DFT results

Compound & System & Theory & Remark & E$_{a}$ of the reverse step, with the products adsorbed apart as the reference [eV] \\
\hline
the reaction CH4* → CH3* + H* on Si-terminated CoSi2(111) precovered with 5.4 CH3 per nm² & 1.12 nm² cell & rev-vdW-DF2 & this method missed its lab check on clean surfaces' barriers; the surface itself rearranges; the layer rearranges into a lower form than its reference & 1.89 \\